{"compound": "monoclinic Pt2VMoSe8", "space_group": "P2", "system": "neutral vacant selenium site (site 2 of 4), 24-atom host supercell, chemical potentials taken from the elemental phases", "method": "BEEF-vdW", "remark": "doubtful: it includes the strain energy of another functional's geometry", "defect formation energy [eV]": 0.63}
{"compound": "tetragonal Al2Ni3PdHf2", "space_group": "P-4m2", "system": "neutral nickel-on-hafnium antisite defect, 32-atom host supercell, chemical potentials taken from the elemental phases", "method": "DFT (r2SCAN)", "defect formation energy [eV]": 1.83}
{"compound": "LuAu4", "space_group": "I4/m", "method": "DFT (r2SCAN)", "volume per atom [Å3/atom]": 18.5}
{"compound": "orthorhombic Pt2Ta", "space_group": "Immm", "system": "neutral hydrogen interstitial, Ta-rich limit, 27-atom supercell", "method": "r2SCAN+SOC", "defect formation energy [eV]": 0.68}